hexagonal WS₂ (P6₃/mmc), (0001)-plane biaxial strain: +2.4% by optB88-vdW => E_strained − E_unstrained 18.44 meV/atom, mean in-plane stress σ_∥ (positive = tensile) 6.424 GPa
tetragonal HfSiO₄ (P4̄m2) by PBE => orientationally averaged effective hole mass (harmonic average) 3.810 m0
GeSe, sheet by PET-OMAD-S (machine-learned potential) => frequency of the lowest Γ-point optical mode (negative values denote imaginary frequencies) 73.23 cm⁻¹
In7NP6 (Imm2), +1.2% shear strain between [010] and [001] by PBEsol => E_strained − E_unstrained 0.474 meV/atom, shear stress σ_s 0.534 GPa
orthorhombic HfZr₃O₈ (Immm) by PET-OMat-S (machine-learned potential) => bulk elastic modulus 199 GPa
rhombohedral SnGeN₂ (R3m) by PBE => m_e* 0.30 m0
rhombohedral Ga₂O₃ (R3̄) by HSE06@PBE => theoretical band-gap energy 4.39 eV [experiment: Ga2O3 (C2/m): band gap = 4.9 eV (direct)]
orthorhombic HfFeCoNi (Pmm2) by LDA => electronic density of states near the Fermi level (within about 0.2 eV) 1.006 states/eV per atom, average band velocity magnitude at E_F 2.143 10⁵ m/s, spin polarization near E_F -63.36 %, maximum site-projected spin moment 2.434 μB